According to r²SCAN, a regular Ge–Si bond in the interfacial region of SiO2 on Ge(001) (0.2 Å into the amorphous SiO2 from interface 2, at a site bonded to 2 Ge + 1 O + 1 Si, Fermi level at the VBM of Ge) (remark: one site in one model; includes a wider rearrangement of the stack; the defect moves or rebonds away from this site; not checked against measurements) has a formation energy from the neutral site as built (charge +1) of 0.33 eV.
According to RPBE, Ru substituting for Cu at the Σ5 (310)[001] symmetric tilt grain boundary in θ-CuAl2 (number of solute atoms per unit GB area = 1.1 nm⁻²) (remark: not checked against measurements; may include another fault beside the boundary; the solute's site lies off the boundary plane) has a segregation energy from the same sort of site in bulk CuAl2 (negative if bound) (most stable site) of -0.05 eV.
At the HSE06 ΔSCF level, an O atom (bonded to 1 Si at 1.61 Å and 1 Ga at 1.83 Å with an angle of 155°; 3.0 Å from the defect's centre; 1.0 Å into the amorphous SiO2 from the interface at the Ga face (0001) of GaN) at a Ga dangling bond (backed by three N) with added Cl (charge 0; 0.1 Å into the amorphous SiO2 from the interface at the Ga face (0001) of GaN) in a stack of SiO2 on polar-face GaN (remark: atoms' shifts narrowly missed their lab check; one small model of the interface) shows a core-level O 1s binding-energy shift (relative to the same atom without the defect) of -0.04 eV.
At the PBEsol on HSE06 geometries level, Mg(C)–Be(C) in cubic diamond (C) (charge +1, spin 1/2, about Cs symmetry, nucleus: C with 3 C at 1.48 to 1.52 Å and 1 Mg at 2.02 Å, with the most spin, mean of 2 alike) shows an isotropic ¹³C hyperfine coupling a of 49.6 MHz, an axial ¹³C hyperfine coupling b (A∥ = a + 2b) of 34.7 MHz and a net spin on the atom (in its Voronoi cell) of 0.297 electrons.
According to rev-vdW-DF2//r2SCAN+rVV10, the etch step (*Ge)GeBr3 + Cl2(g) → *GeCl + GeBr3Cl(g) (Cl2 breaking the last Ge-Ge back bond; once the site has reacted with 2 Br2) on (100) germanium with a 2×1 dimer reconstruction and every dimer atom singly Br-terminated (1.28 nm² slab model) (remark: not checked against measurements; includes the strain of a crowded layer; may include the relief of strain in an etched pit) has a reaction energy (from the separated reactants to the separated products) of -3.16 eV.
At the r2SCAN+rVV10 + harmonic transition-state theory on rescaled r2SCAN geometries and vibrations level, Br interstitial migration in hexagonal TaN (P-6m2, hexagonal) (resting configuration: Br substituting for N, displaced N atom pushed off its site, minimum-diffusivity direction within the (001) plane) (remark: not checked against measurements; the small cell strains the interstitial, raising its energy; the small cell strains the saddle, raising its energy; a lower path may have been missed; most of the impurity would be trapped at vacancies, so a measured diffusivity would be lower; reaching this path from the most stable site may cost more) shows a log10 of the diffusivity in m²/s (100 °C) of -88.7, a log10 of the diffusivity in m²/s (400 °C) of -52.2, a log10 of the diffusivity in m²/s (800 °C) of -35.2, an activation energy of diffusion (Arrhenius slope at 400 °C) of 6.07 eV and a log10 of the diffusion prefactor D0 in m²/s (400 °C) of -6.7.
According to HISS, V(Ga)–Hf(Ga) in β-Ga2O3 (C2/m, monoclinic) (4-fold O-coordinated Ga site (mean distance 1.84 Å) and 4-fold O-coordinated Ga site (mean distance 1.84 Å), total magnetic moment 2 μB for q = 0 and 1 μB for q = -1) (remark: it has rearranged away from the named sites; one charge is never the lowest (negative U); such barriers missed their lab check, and real ones can be far lower) has a Marcus capture barrier (electron capture at charge 0) of 0.32 eV.
At the PBEsol ΔSCF on HSE06 geometries level, a Si atom (bonded to 3 C at 1.90 to 1.91 Å and 1 Si at 2.59 Å; 2.8 Å from the defect's centre; 0.5 Å into the 4H-SiC from the interface at the Si face (0001) of 4H-SiC) at an O vacancy with added 2 H (charge +2; 1.2 Å into the amorphous SiO2 from the interface at the Si face (0001) of 4H-SiC) in a stack of SiO2 on the polar faces of 4H-SiC (remark: atoms' shifts narrowly missed their lab check; one small model of the interface; the passivant doesn't stay bonded at the defect; the frozen core made Si's shifts 12% too large in test molecules) shows a core-level Si 2p binding-energy shift (relative to the mean line inside the 4H-SiC without the defect) of 1.14 eV, an initial-state part of the Si 2p shift (relative to the mean line inside the 4H-SiC without the defect) of 1.22 eV and a final-state (screening) part of the Si 2p shift (relative to the mean line inside the 4H-SiC without the defect) of -0.08 eV.
According to G0W0@ωB97X-D3(BJ)//ωB97X-D3(BJ), gaseous PdF4 (name: palladium tetrafluoride) (remark: not checked against measurements) has a binding energy of occupied level 7 (counted from the highest, with levels of like energy grouped) of 15.0 eV, a binding energy of occupied level 8 (counted from the highest, with levels of like energy grouped) of 15.3 eV, a binding energy of occupied level 9 (counted from the highest, with levels of like energy grouped) of 16.2 eV, a binding energy of occupied level 10 (counted from the highest, with levels of like energy grouped) of 16.5 eV, a binding energy of occupied level 11 (counted from the highest, with levels of like energy grouped) of 18.2 eV and a binding energy of occupied level 12 (counted from the highest, with levels of like energy grouped) of 18.5 eV.
At the r²SCAN level, an O vacancy with added NH near the interface of Al2O3 on As-terminated In0.5Ga0.5As(001) (1.0 Å into the amorphous Al2O3 from interface 1, the upper As-terminated (001) face of In0.5Ga0.5As against Al2O3) (remark: one site in one model; includes a wider rearrangement of the stack; not checked against measurements) shows a binding energy (positive if bound) relative to a free NH radical (charge 0 before and after) of 5.68 eV, a binding energy (positive if bound) relative to a free NH radical (Fermi level at the VBM of In0.5Ga0.5As) of 5.68 eV, a binding energy (positive if bound) relative to a free NH radical (Fermi level at mid-gap of In0.5Ga0.5As) of 5.68 eV and a binding energy (positive if bound) relative to a free NH radical (Fermi level at the CBM of In0.5Ga0.5As) of 5.68 eV.
At the LAK on r2SCAN geometries level, an O atom (bonded to 1 In and 2 Ga at 1.80 to 2.08 Å) in amorphous indium gallium oxide with an atomic In:Ga ratio of 1:2 (quenched, defect-free, sample ID 7) (remark: such values missed their lab check; a learned potential made the glass) shows a quadrupole coupling C_Q of ¹⁷O of 4.50 MHz.
According to DD-PBE0 on HSE06 geometries, N(O)–F(O) in HfZrO4 (Pc, monoclinic) (polar orthorhombic phase, Hf and Zr in alternate (001) planes, charge -1, spin 1/2, on the O site with 1 Hf and 2 Zr at a mean 2.11 Å and the O site with 2 Hf and 2 Zr at a mean 2.19 Å, about C1 symmetry, nucleus: Zr with 6 O at 2.11 to 2.41 Å and 1 F at 2.17 Å, with the most spin) (remark: hardly checked against measurements for such a metal; much of the isotropic part may be the PAW potential's error; the isotropic part is numerically unsure by about 3 MHz; the orbital term is left out, and may be large; the isotropic part lacks core polarization) has an isotropic ⁹¹Zr hyperfine coupling a of 84.0 MHz.
At the DD-r2SCAN level, P(C)–Mg(Si) in 4H-SiC (on the quasi-cubic site of C and the quasi-cubic site of Si, net spin 2 μB at charge +1 and 1 μB at charge 0) (remark: the spin is unsure; such values missed their lab check) shows a relaxation energy (charge +1, from the geometry of charge 0) of 0.38 eV, a Huang Rhys factor (charge +1, from the geometry of charge 0) of 6.2, an effective phonon energy (charge +1, along the +1/0 configuration coordinate) of 54 meV, a relaxation energy (charge 0, from the geometry of charge +1) of 0.42 eV, a Huang Rhys factor (charge 0, from the geometry of charge +1) of 6.5 and an effective phonon energy (charge 0, along the +1/0 configuration coordinate) of 58 meV.
According to r²SCAN, polar orthorhombic Hf0.25Zr0.75O2 (space group 29) with cation-site Ga at 12.5% and compensating O vacancies on 3.12% of the O sublattice (zero external stress, single Zr21Hf7Ga4O62 SQS cell, concerted ferroelectric switching by O migration across the cation layers via Pbcm) (remark: the same calculation in r2SCAN+rVV10 missed its lab check; the polar phase is strongly distorted; includes an atom's hop to another site; real films switch at far lower fields) has an intrinsic coercive field from the path's steepest slope (forward) of 17.6 MV/cm and an intrinsic coercive field from the path's steepest slope (backward) of 13.9 MV/cm.
According to r2SCAN+rVV10 on rev-vdW-DF2 geometries, an ordered monolayer of the alcohol C12H26O (R-OH → RO* + ½ H2, R = dodecyl) on adsorbate-free Ir(111) surface (2-molecule cell, 4.49 molecules/nm²) (remark: this kind of calculation missed its lab check; such changes were mostly too negative) has a change in work function on coating of -1.46 eV.
According to PBEsol, Au interstitial migration in CuAu-I ordered InGaAs2 (an ordered alloy, path: the lowest for long-range travel within one plane, charge +1) (remark: a rival form or path lies close; not checked against measurements) has a lowest principal value of the saddle's elastic dipole less the ground state's orientation average (positive if it expands the crystal) of -7.1 eV, a middle principal value of the saddle's elastic dipole less the ground state's orientation average (positive if it expands the crystal) of -2.3 eV and a highest principal value of the saddle's elastic dipole less the ground state's orientation average (positive if it expands the crystal) of 2.1 eV.
At the r2SCAN molecular dynamics level, a primary knock-on aluminum atom in cubic AlSb (F-43m, cubic) (primary knock-on atom with 4 bonds to Sb, initial kinetic energy 9.95 eV, directed along [0.27 -0.77 1], 48° from head-on with a bonded neighbor, aimed 1.1 Å wide of the Al atom 4.2 Å ahead, one 144-atom simulation at 0 K) shows a time of the highest potential energy of 167.2 fs, a distance of the struck atom from its site (at the highest potential energy) of 5.34 Å, a closest Al-Al approach in the cell of 2.44 Å, a closest Al-Sb approach in the cell of 2.17 Å and a closest Sb-Sb approach in the cell of 3.36 Å.
According to r2SCAN+rVV10//rev-vdW-DF2, SiBrN(CH3)2* dissociation to N(CH3)2* and SiBr* on the silicon-terminated (021) surface of C49-phase TiSi2 (a < c < b setting) (remark: the same calculation in rev-vdW-DF2 missed its lab check) has an activation barrier from the adsorbed reactant of 0.33 eV.
At the LAK on r2SCAN geometries level, a Zn atom (bonded to 4 O at 1.89 to 2.09 Å) in amorphous In-Zn oxide (In:Zn = 1:2) (defect-free, quenched sample 7) (remark: such values missed their lab check; a learned potential made the glass) shows a quadrupole coupling C_Q of ⁶⁷Zn of -28.9 MHz.
According to r2SCAN+rVV10, one Cs atom on an unsupported 1H-MoS2 monolayer in which a single Mo is replaced with Re (where the atom settles on the sheet) (remark: the spin state depends on the k-mesh) has a Hirshfeld moment of Cs of 0.00 μB and a net spin moment of 0.0 μB.
At the HSE06 level, the point defect Sb(Ga) in GaAs (minimum-energy configuration at every charge state) shows a relaxation volume (charge +2, Fermi level at the valence band top) of 16.1 Å³, a relaxation volume (charge +2, Fermi level at the conduction band bottom) of 53.6 Å³, a slope of the formation energy with tensile biaxial strain in the (001) plane (charge +2, Fermi level at the valence band top) of -83 meV/% and a slope of the formation energy with tensile strain under uniaxial stress along [110] (charge +2, Fermi level at the valence band top) of -41 meV/%.
At the r2SCAN+rVV10 on rescaled r2SCAN geometries level, He bound to the Ti vacancy in orthorhombic TiSi (Pnma, orthorhombic) (He coordinated by 7 Si and 6 Ti, vacancy formation energy included, He referenced to He gas and removed Ti to elemental Ti) (remark: not checked against measurements) shows a solution energy (without zero-point energy) of 4.54 eV and a solution energy (with zero-point energy from r2SCAN) of 4.63 eV.
According to DD-PBE0 on HSE06 geometries, Sn on Si's site next to interstitial Ni in diamond cubic Si (Fd-3m) (charge +1, spin 1/2, about Cs symmetry, nucleus: Si with 4 Si at 2.34 to 2.36 Å, 4.57 Å from the atom with the most spin, mean of 2 alike) (remark: sensitive to the k-mesh) has a net spin on the atom (in its Voronoi cell) of 0.020 electrons.
At the rev-vdW-DF2 level, an ordered monolayer of the sulfonic acid C4H10O3S (R-SO3H → RSO3* + H*, R = butyl, H* on a surface anion) on clean rutile SnO2(110) (2-molecule cell, 3.11 molecules/nm²) (remark: this kind of calculation missed its lab check; sensitive to the slab's thickness; such changes were mostly too negative) shows a change in work function on coating (the step in the vacuum level, with no band bending) of -1.47 eV.
According to HSE06, Ge(Al)–Ga(Al) in α-Al2O3 (R-3c, rhombohedral) (charge 0, spin 1/2, about C3 symmetry, nucleus: Al with 6 O at 1.84 to 1.98 Å, 3.59 Å from the atom with the most spin, mean of 3 alike) (remark: this charge is never the stable one; the isotropic part lacks core polarization) has a principal ²⁷Al hyperfine value (smallest in size) of 5.82 MHz, a principal ²⁷Al hyperfine value (middle in size) of 6.23 MHz and a principal ²⁷Al hyperfine value (largest in size) of 7.88 MHz.
At the r2SCAN on HSE06 geometries level, O(P)–N(P) in GaP (charge 0, spin 1/2, about Cs symmetry, nucleus: Ga with 1 N at 2.02 Å and 3 P at 2.38 to 2.40 Å, 3.35 Å from the atom with the most spin) (remark: the isotropic part lacks core polarization; in a test radical the isotropic part was over 25% off the all-electron value) shows an isotropic ⁶⁹Ga hyperfine coupling a of 102 MHz and an axial ⁶⁹Ga hyperfine coupling b (A∥ = a + 2b) of 4.95 MHz.
According to transition-state theory on RPBE with PBEsol's prefactor, a single Ir adatom at a close-packed step of Nb(110) (remark: the same calculation in r2SCAN+rVV10 missed its lab check on barriers; the adatom is metastable, as it's lower once it enters or rearranges the surface; the slab's magnetism may be an artefact) has a rate per path of descending the step by a hop (25 °C) of 6.3e-12 s⁻¹, a rate per path of descending the step by a hop (100 °C) of 3e-07 s⁻¹, a rate per path of descending the step by a hop (250 °C) of 0.063 s⁻¹ and a rate per path of descending the step by a hop (400 °C) of 56 s⁻¹.
At the HSE06 level, a vacancy of Zn in zinc-blende ZnS (F-43m) (net spin 0 μB at charge 0 and 1 μB at charge -1) (remark: one charge is never the lowest (negative U); one vibration describes it poorly; from an extrapolated curve; such values missed their lab check) shows a Huang Rhys factor (charge 0, from the geometry of charge -1) of 35.
According to rev-vdW-DF2, the surface reaction Ni(CH3N(CH3)CH2CHN(CH3)CH3)_ads → Ni_ads + CH3N(CH3)CH2CHN(CH3)CH3_ads on Ni(111) has a Ni-N distance in the transition state (breaking bond) of 2.78 Å, a magnitude of the transition state's imaginary frequency (rigid slab) of 70 cm-1, a net Bader charge on the adsorbate in the transition state of 0.03 e and a zero-point correction to the forward barrier of -0.01 eV.
According to RPBE//rev-vdW-DF2, Mo(PhEt)2 adsorbed on Mo(110) precovered with 4.6 H per nm² (1.75 nm² cell, PhEt: ethylbenzene) (remark: the same calculation in rev-vdW-DF2 missed its lab check on clean surfaces) has an adsorption energy (negative if bound) of 0.33 eV and a change in adsorption energy from the clean surface (positive if weaker) of 0.11 eV.
According to r2SCAN ΔSCF on r2SCAN+rVV10 geometries, an Al atom (bonded to 2 C and Cl, and to O of the surface) of intact adsorbed AlMe2Cl on (10-10) surface of AlN with one OH group bound to each outermost aluminum atom and one hydrogen atom to each outermost nitrogen atom (adsorbed at an areal density of 1.08/nm²) (remark: its lab check passed, but had no case like this; the surface is metastable, as it has a lower form; its calibration, in a metal, may not carry over) has a core-level Al 2p3/2 binding energy (from the vacuum level of the adsorbate-free surface, calibrated to one measured line) of 77.94 eV.
At the PBEsol ΔSCF on HSE06 geometries level, an Al atom (bonded to 4 O at 1.74 to 1.78 Å; 2.2 Å from the defect's centre; 0.1 Å into the amorphous InGa3Zn2O8 from the interface) at an O vacancy (charge 0; 0.2 Å into the amorphous InGa3Zn2O8 from the interface) in a stack of amorphous Al2O3 on amorphous InGa3Zn2O8 (remark: atoms' shifts narrowly missed their lab check; one small model of the interface; the frozen core made Al's shifts 12% off in test molecules; includes this model's interface dipole) shows a core-level Al 2p binding-energy shift (relative to the mean line inside the amorphous Al2O3 without the defect) of -0.10 eV, an initial-state part of the Al 2p shift (relative to the mean line inside the amorphous Al2O3 without the defect) of 0.07 eV and a final-state (screening) part of the Al 2p shift (relative to the mean line inside the amorphous Al2O3 without the defect) of -0.17 eV.